Task: estimate the r2SCAN+rVV10 result for Ba2Pd4SnBi3 (P-4m2, no. 115).
Answer: ε2 at 0.5 eV excluding the intraband (Drude) term 70, ε2 at 0.75 eV excluding the intraband (Drude) term 35, ε2 at 1 eV excluding the intraband (Drude) term 24, ε2 at 1.25 eV excluding the intraband (Drude) term 20, ε2 at 1.5 eV excluding the intraband (Drude) term 14 and ε2 at 2 eV excluding the intraband (Drude) term 7.0

Q: What does r2SCAN+rVV10 give for ThPo2Cl2 (C2/m, no. 12)?
A: The ε2 at 3 eV excluding the intraband (Drude) term is 4.5 and the ε2 at 5 eV excluding the intraband (Drude) term is 4.2.

Task: estimate the r2SCAN+rVV10 result for Ba2YPd3Sb4 (P-4m2).
Answer: ε2 at 3 eV excluding the intraband (Drude) term 11 and ε2 at 5 eV excluding the intraband (Drude) term 8.3

Task: estimate the r²SCAN result for A15 V3Sb.
Answer: ε2 at 3 eV excluding the intraband (Drude) term 18 and ε2 at 5 eV excluding the intraband (Drude) term 7.0

Q: What does r²SCAN give for K2YHfS4 (P2/m, no. 10)?
A: The ε2 at 3 eV excluding the intraband (Drude) term is 1.1 and the ε2 at 5 eV excluding the intraband (Drude) term is 3.1.

Q: What does r2SCAN+rVV10 give for NbSiTe (P4/nmm, no. 129)?
A: The ε2 at 3 eV excluding the intraband (Drude) term is 13 and the ε2 at 5 eV excluding the intraband (Drude) term is 10.

Task: estimate the r²SCAN result for Ag2Au9Ga (P4/mmm, no. 123).
Answer: ε2 at 0.5 eV excluding the intraband (Drude) term 102, ε2 at 0.75 eV excluding the intraband (Drude) term 36, ε2 at 1 eV excluding the intraband (Drude) term 17, ε2 at 1.25 eV excluding the intraband (Drude) term 12, ε2 at 1.5 eV excluding the intraband (Drude) term 8.1 and ε2 at 2 eV excluding the intraband (Drude) term 4.6

Task: estimate the r2SCAN+rVV10 result for BiSc4Te3 (I4/mmm).
Answer: ε2 at 0.5 eV excluding the intraband (Drude) term 11, ε2 at 0.75 eV excluding the intraband (Drude) term 4.8, ε2 at 1 eV excluding the intraband (Drude) term 3.9, ε2 at 1.25 eV excluding the intraband (Drude) term 4.4, ε2 at 1.5 eV excluding the intraband (Drude) term 5.2 and ε2 at 2 eV excluding the intraband (Drude) term 5.8